Calculated properties

## Hf4Co2Cu (space group R-3m)
MACE-MPA-0 (machine-learned potential) results
elastic stiffness coefficient c44: 56.65 GPa
ν_VRH: 0.346
aggregate compressional wave velocity V_P: 3.853 km/s
polycrystalline shear wave velocity: 1.871 km/s
θ_D from elastic constants: 240.2 K

## Hf2ScLiO6 (space group No. 146)
SevenNet-0+D3(BJ) (machine-learned potential) results
elastic stiffness coefficient c44: 80.26 GPa
ν_VRH: 0.273
aggregate compressional wave velocity V_P: 5.717 km/s
polycrystalline shear wave velocity: 3.197 km/s
θ_D from elastic constants: 466.4 K

## In6GaSb7 (space group R3)
SevenNet-l3i5+D3(BJ) (machine-learned potential) results
elastic stiffness coefficient c44: 11.05 GPa
ν_VRH: 0.364
Vickers hardness H_V from an empirical formula: 1.863 GPa
aggregate compressional wave velocity V_P: 3.207 km/s
polycrystalline shear wave velocity: 1.484 km/s
θ_D from elastic constants: 153.5 K

## Li2Cu2Pd (space group No. 166), at the lattice parameters of PdCu2Zn2
PET-OMat-S (machine-learned potential) results
elastic stiffness coefficient c44: 16.54 GPa
ν_VRH: 0.349
aggregate compressional wave velocity V_P: 3.525 km/s
polycrystalline shear wave velocity: 1.700 km/s
θ_D from elastic constants: 239.2 K

## half-Heusler SnPtMg
DFT (r2SCAN) results
elastic stiffness coefficient c44: 37.17 GPa
ν_VRH: 0.343
aggregate compressional wave velocity V_P: 4.087 km/s
polycrystalline shear wave velocity: 1.997 km/s
θ_D from elastic constants: 242.8 K

## CuCsC2 (space group No. 123)
SevenNet-0 (machine-learned potential) results
elastic stiffness coefficient c44: 1.79 GPa
ν_VRH: 0.260

## AlCu4Pt2 (space group No. 160)
PET-OMat-S (machine-learned potential) results
elastic stiffness coefficient c44: 37.93 GPa
ν_VRH: 0.352
aggregate compressional wave velocity V_P: 4.377 km/s
polycrystalline shear wave velocity: 2.094 km/s
θ_D from elastic constants: 293.9 K

## CdCuAgSiSe4 (space group No. 82)
PET-OMat-S (machine-learned potential) results
elastic stiffness coefficient c44: 25.95 GPa
ν_VRH: 0.337
aggregate compressional wave velocity V_P: 3.906 km/s
polycrystalline shear wave velocity: 1.936 km/s
θ_D from elastic constants: 222.3 K